{"compound": "CaCu₅", "space_group": "F4̄3m, cubic", "method": "MACE-MPA-0 (machine-learned potential)", "ΔHf [eV per atom]": -0.05}
{"compound": "Mg₅O₆Zn", "space_group": "C2/m, monoclinic", "system": "-1% biaxial strain in the (001) plane", "method": "PET-MAD-S 1.6 (machine-learned potential)", "atomic volume [Å3/atom]": 9.2}
{"compound": "MoN₂W", "space_group": "P4/mmm, tetragonal", "method": "DFT (PBE)", "near-Fermi-level density of states (DOS, window half-width ≈ 0.2 eV) [states/eV per atom]": 0.663, "mean Fermi velocity ⟨vF⟩ [10⁵ m/s]": 5.736}
{"compound": "ZrOS", "space_group": "P213", "system": "+0.75% biaxial strain in the (001) plane", "method": "PW91", "hole conductivity effective mass (directional harmonic mean) [m₀]": 0.641}